Simulation summary

hexagonal Zr4ZnSiC2 (P-6m2)
functional: LDA
remark: doubtful: it includes the strain energy of another functional's geometry
ΔHf: -0.71 eV atom⁻¹

tetragonal SrMgF4 (strontium magnesium fluoride) (I4_1/a)
functional: HSE
ΔHf: -3.84 eV atom⁻¹

trigonal Nb2W2RuC5 (P3m1)
functional: WC
remark: doubtful: it includes the strain energy of another functional's geometry
ΔHf: -0.08 eV atom⁻¹

cubic SnCuGe (F-43m)
functional: GGA-PBEsol
ΔHf: 0.06 eV atom⁻¹

monoclinic ScSbF6 (C2/m)
functional: SevenNet-0 (machine-learned potential)
ΔHf: -3.08 eV atom⁻¹

hexagonal WNi2 (P6/mmm)
functional: GGA-PBEsol
ΔHf: -0.07 eV atom⁻¹

triclinic HfTeSe2S2 (P-1)
functional: LDA
ΔHf: -0.75 eV atom⁻¹

trigonal SnSi5C6 (P3m1)
functional: r²SCAN
ΔHf: -0.08 eV atom⁻¹

WNi3In2 (P4/mmm)
functional: GGA-PBEsol
ΔHf: -0.01 eV atom⁻¹

SrAgZnAl2 (Imm2)
functional: BEEF-vdW
ΔHf: -0.22 eV atom⁻¹

trigonal Nb3TiC2Ge2 (P3m1)
functional: GGA-PBEsol
ΔHf: -0.70 eV atom⁻¹

Gd3ScN (Pm-3m)
functional: MACE-MPA-0 (machine-learned potential)
ΔHf: -0.57 eV atom⁻¹

monoclinic Y2ScPt6Pd3 (C2/m)
functional: BEEF-vdW
ΔHf: -0.96 eV atom⁻¹

tetragonal AgLaZnIn2 (I-4m2)
functional: r2SCAN+SOC
ΔHf: -0.42 eV atom⁻¹

rhombohedral KLaTe2 (R-3m)
functional: optB88-vdW
ΔHf: -1.58 eV atom⁻¹

hexagonal YIr (P6_3/mmc)
functional: LDA
ΔHf: -0.66 eV atom⁻¹
lab value: YIr (phase not stated): formation enthalpy -132 kJ/mol, or -0.683 eV/atom (298 K, high temperature calorimetry)

monoclinic WTaGeSi3 (Cm)
functional: r2SCAN+SOC
remark: doubtful: it includes the strain energy of another functional's geometry
ΔHf: -0.24 eV atom⁻¹

monoclinic K2CdThTeS3 (Pm)
functional: GGA-PBEsol
ΔHf: -1.31 eV atom⁻¹

trigonal SrAg2Te2 (P-3m1)
functional: r²SCAN
ΔHf: -0.87 eV atom⁻¹

orthorhombic KIn2 (Imma)
functional: HSE
ΔHf: -0.17 eV atom⁻¹

tetragonal Cs4KCuO2Te (P4/mmm)
functional: r²SCAN
ΔHf: -1.18 eV atom⁻¹

orthorhombic Ca4NPTe (Cmcm)
functional: GGA-PBEsol
ΔHf: -1.27 eV atom⁻¹

orthorhombic NaSe3 (Imm2)
functional: MS0
remark: doubtful: it includes the strain energy of another functional's geometry
ΔHf: -0.42 eV atom⁻¹

orthorhombic CuHg2AlSe2S2 (Fmm2)
functional: TM
ΔHf: -0.37 eV atom⁻¹